Al₄Cu (space group Immm), neutral copper vacancy, 35-atom cell, Al-rich by optB88-vdW (remark: doubtful: it includes the strain energy of another functional's geometry) → formation enthalpy 0.42 eV
chalcopyrite AgGaSe2 (space group I-42d), (110) surface, 8.6 Å film by AM05 → computed smallest direct gap 1.438 eV [experimental value: bulk AgGaSe2 (chalcopyrite, I-42d): band gap 1.8 eV (298 K, direct)]
beta-NaFeO2-type zinc germanium nitride(100), 13.8 Å film by PBE → valence band maximum below the vacuum level 5.45 eV
silver (Ag), film with its surfaces parallel to the (0001) planes, about 7 Å thick by PBEsol → work function Φ 4.50 eV
TiHfPb₂O₆ (space group I4/m) by PBEsol (remark: doubtful: it includes the strain energy of another functional's geometry) → E_f -2.44 eV per atom
KCdSb (space group P4/nmm), (100) surface, 9.6 Å film by r2SCAN → CBM depth below vacuum 2.50 eV
Al₂CS (space group P3m1) by MACE-MPA-0+D3(BJ) (machine-learned potential) → bulk modulus 109 GPa
cubic perovskite HgCsF₃ by PW91 → G_VRH 16.94 GPa, VRH Young's modulus 46.03 GPa, elastic tensor component C11 93.86 GPa, elastic tensor component C12 34.28 GPa, elastic tensor component C44 11.40 GPa
Ti₂ZrHfO₈ (space group Imm2), vanadium-on-titanium substitution (site 2 of 2), 1 in 6 by PBEsol → a 6.657 angstrom, b lattice parameter 6.669 angstrom, lattice constant c 6.154 angstrom, average bond length at the dopant site (6 nearest neighbors) 1.946 angstrom, relative change in mean atomic volume -0.463 %
β-MnO2 (space group P42/mnm) by PBE (remark: not the ground state) → magnetic moment 1.00 μB/atom
tungsten mononitride (WN) (space group P6₃mc), oxygen-on-nitrogen substitution, 1 in 18 by r2SCAN (remark: doubtful: it includes the strain energy of another functional's geometry) → substitution energy -1.95 eV
1T-platinum diselenide, 2D form, 1 layer by PBE+D3(BJ) → E_f -0.22 eV per atom
CaC2-type lutetium dicarbide(100), 3.5 Å film by r2SCAN → E_surf 1.17 J/m2
Si₂CGe(100) (space group P4̄m2), 5.2 Å film by optB88-vdW (remark: doubtful: it includes the strain energy of another functional's geometry) → E_surf 1.30 J/m2
PbGe₂C(112̄0) (space group P6̄m2), 7.9 Å film by LDA → density of states within about 0.2 eV of the Fermi energy 0.356 states/eV per atom
Mo₃W₂(100) (space group C2/m), 6.5 Å film by PET-OMAD-S (machine-learned potential) → E_surf 3.30 J/m2
CoMnVTi (space group P4mm) by PBEsol → density of states within about 0.2 eV of the Fermi energy 0.876 states/eV per atom, Fermi velocity averaged over the Fermi surface 2.302 10⁵ m/s, electron spin polarization in an energy window around EF 43.71 %, highest spin magnetic moment among all atomic sites 0.717 Bohr magnetons
SnSi₃(112̄0) (space group P3m1), 10.0 Å film, hydrogen-capped by HSEsol → computed smallest direct gap 2.114 eV
ZrTiN2 (space group C2/m), neutral Ti vacancy (site 2 of 2), 24-atom cell by BLYP → density of states within about 0.4 eV of the Fermi energy 0.351 states/eV per atom
CrSr₃N₃ (space group P6₃/m), cobalt-on-chromium substitution, 1 in 4 by SevenNet-0 (machine-learned potential) → substitution energy 2.08 eV
2H-MoTe2 (space group P63/mmc), As substituting for Te, 1 in 16 by optB88-vdW (remark: doubtful: it includes the strain energy of another functional's geometry) → substitution energy 0.64 eV
BiSbSTe₂ (space group R3m), 2D form, 2 layers by PBE0@PBE (remark: doubtful) → CBM depth below vacuum 4.00 eV
PbNbS₂ (space group P6₃/mmc), selenium-on-sulfur substitution, 6.25% Se by r2SCAN → a 3.390 angstrom, lattice constant c 17.90 angstrom, average bond length at the dopant site (3 nearest neighbors) 2.594 angstrom, relative change in mean atomic volume 1.073 %
GaIn₃Te₄ (space group I4̄2m), iron-on-gallium substitution, 1 in 4 by r2SCAN → computed highest occupied to lowest unoccupied eigenvalue gap 0.085 eV